Calculated properties

crystal	system	theory	remark	result
N in place of one Si atom 2.7 Å below the Si-terminated hexagonal MoSi2(10-11) surface	N relaxes off the site	RPBE on rescaled rev-vdW-DF2 geometries	the same calculation in rev-vdW-DF2 missed its lab check on pure metals	substitution energy of N for Si (N referenced to gas-phase NH3 minus 3/2 H2, Si to solid Si) 2.99 eV; ΔE_seg (this site minus the equivalent site at 4.5 Å depth) -1.06 eV
bare W(110)	bis(ethylcyclopentadienyl)ruthenium adsorbed on a full inhibitor layer of bis(dimethylamino)dimethylsilane (bound by SiMe2(NMe2)2 → SiC4H12N* + C2H6N*; 1.3 per nm²), less one molecule per cell,, 1.48 nm² cell	transition-state theory on rev-vdW-DF2//r2SCAN+rVV10	not checked against measurements; with estimated vibrations	Arrhenius desorption activation energy of the intact molecule at 250 °C 3.08 eV; decadic logarithm of the molecular desorption rate constant in s⁻¹ at 150 °C -18.0; decadic logarithm of the molecular desorption rate constant in s⁻¹ at 250 °C -10.9; decadic logarithm of the molecular desorption rate constant in s⁻¹ at 350 °C -6.2